We ran HSE06 on a neutral Ni vacancy in NiCu2 (space group P-3m1) (27-atom cell) and found that its D(E) averaged from about 0.4 eV below to about 0.4 eV above EF is 0.247 states/eV per atom, its spin polarization near the Fermi level is -28.45 % and its largest on-site spin moment is 0.825 μ_B.
We ran HSE06 on Si on the P site in MgSnP2O8 (space group C2/m) (1 in 6) and found that its computed widest DOS gap near the Fermi level EF is 2.849 eV, its computed HOMO-LUMO energy gap ΔEHL is 2.272 eV, its net spin magnetic moment per cell is 1 μ_B and its largest on-site spin moment is 0.700 μ_B.
When a neutral missing Zn atom in CuZn2Al (space group I4/mmm) (36-atom cell) is calculated with HSE12s, the D(E) averaged from about 0.4 eV below to about 0.4 eV above EF is 0.284 states/eV per atom.
We ran SevenNet-0 (machine-learned potential) on Pb6HfO8 (space group Fm-3m) and found that its Voigt–Reuss–Hill shear modulus is 32.10 GPa, its modulus of elasticity (Hill average) is 84.93 GPa, its elastic stiffness constant C11 is 131.9 GPa, its elastic stiffness constant C12 is 54.06 GPa, its elastic stiffness constant C44 is 28.20 GPa and its ω_max(Γ) of the simulation cell is 532.6 cm⁻¹.
We ran AM05 on Te on the As site in ordered BaAgAs0.5Sb0.5 (space group P-6m2) (1 in 4) and found that its computed HOMO-LUMO energy gap ΔEHL is 0.000 eV.
When a (001)-oriented Mg5Pt6Al surface (space group Immm) (18.7 Å film) is calculated with PBEsol, the surface energy γ is 1.58 J m-2.
We ran rev-vdW-DF2 on neutral antisite Pd on the Ag sublattice in ScPd2AgGa2 (space group P-3m1) (36-atom cell, from the pure elements) (remark: doubtful: it includes the strain energy of another functional's geometry) and found that its energy of formation is -1.06 eV.
When a (100)-oriented Zr5NbC5 surface (space group C2/m) (14.7 Å film) is calculated with r2SCAN+SOC, the D(E) averaged from about 0.2 eV below to about 0.2 eV above EF is 0.373 states/eV per atom.
We ran SOGGA11 on Ni2CoIn2 (space group P-3m1) and found that its magnetic moment is 0.42 μB/atom.
We ran HSE06+D3 on a free-standing 2D crystal of InSb3S6 (space group Cmc21) (2 layers) and found that its energy of cleavage is 0.28 J m-2.
When Nb on the Hf site in a sheet of hafnium disulfide (1 in 16) is calculated with HSE06 (remark: doubtful), the computed widest DOS gap near the Fermi level EF is 0.820 eV and the computed HOMO-LUMO energy gap ΔEHL is 0.820 eV.
When In4Al5Ga3P6As6 (space group P1) is calculated with PBE0, the computed band gap is 2.20 eV.